Simulation summary

- OH-covered a-SiO2 with 4.1 OH sites per nm², reaction O-H* + O-B(NMe2)2* → (O)2B(NMe2)* + HNMe2 (later ligand exchange; following O-H* + B(NMe2)3 → O-B(NMe2)2* + HNMe2; the grafted B is bonded to one O of the surface), slab area 1.45 nm² per cell: rev-vdW-DF2//r2SCAN+rVV10 (remark: r2SCAN+rVV10 missed its lab check on barriers; one patch of a glass that a learned potential made) barrier height ΔE‡ 0.56 eV, Ea,rev (from adsorbed products) 0.81 eV